{"formula": "interstitial O at the L1_2 Al₃Sc Σ5 (210)[001] symmetric tilt grain boundary", "case": "0.89 solute atoms per nm²", "xc": "r2SCAN meta-GGA", "remark": "not checked against measurements", "minimum E_seg with respect to an equivalent bulk Al₃Sc site (negative if bound) [eV]": -0.72}